Simulation summary

diffusion of the Si vacancy along the coincidence interface of tetragonal WSi2(110) with Si-terminated 3C-SiC(111), coincidence-site match of 4:9 surface cells, θ = 0.2°, SiC strain -1.7%, -2.5%
functional: PBEsol
remark: the same calculation in r2SCAN missed its lab check; an idealized interface
segregation energy from the same defect in bulk WSi2 (negative if bound): -0.20 eV

diffusion of the pair of substitutional S and a vacancy on Si sites along the (211) twin boundary in C11b WSi2
functional: PBEsol
remark: not checked against measurements
segregation energy from the same defect in bulk WSi2 (negative if bound): -1.34 eV

diffusion of the Si vacancy along the coincidence interface of tetragonal WSi2(110) with N-terminated TiN(111), coincidence-site match of 4:9 surface cells, θ = 0.2°, TiN strain 1.2%, 0.4%
functional: r2SCAN
remark: this method missed its lab check; an idealized interface
segregation energy from the same defect in bulk WSi2 (negative if bound): -1.27 eV

diffusion of the Si self-interstitial along the coincidence interface of tetragonal WSi2(110) with Ta-terminated WC-type TaN(0001), matched at 4:9 surface cells, rotated by 0.2°, TaN strained by 3.1% and 2.3%
functional: r2SCAN
remark: this method missed its lab check; an idealized interface
segregation energy from the same defect in bulk WSi2 (negative if bound): -3.42 eV